formula & symmetry & case & measured & functional & remark & result \\
\hline
H2CdO2 & - & 2D sheet, +2% biaxial strain in its plane & - & PBEsol+SOC & - & ionisation energy 4.40 eV \\
SiC4 & R3m & - & - & GFN1-xTB (tight binding) & - & calculated band-gap energy 0.85 eV \\
ZnMg3O4 & P4/mmm & - & - & MACE-MPA-0+D3(BJ) (machine-learned potential) & - & lowest ω_opt(Γ) (< 0 if imaginary) 139.2 cm-1 \\
cubic lead hafnate & Pm-3m & - & - & LDA & - & CBM effective mass 0.26 m0 \\
VPr2B2 & P42/mnm & - & - & PBE & - & formation energy per atom 0.09 eV per atom \\
B1 magnesium oxide & - & - & band gap = 7.8 eV (magnesia) & GW (G0W0 from PBEsol) & - & calculated band-gap energy 7.24 eV \\
YScMgO4 & Aem2 & - & - & r²SCAN & doubtful & directionally averaged hole effective mass (harmonic mean) 1.296 m0 \\
RuMgAs2 & R3m & - & - & LDA & - & density of states within about 0.2 eV of the Fermi energy 0.888 states/eV per atom; average v_F 3.440 10⁵ m/s \\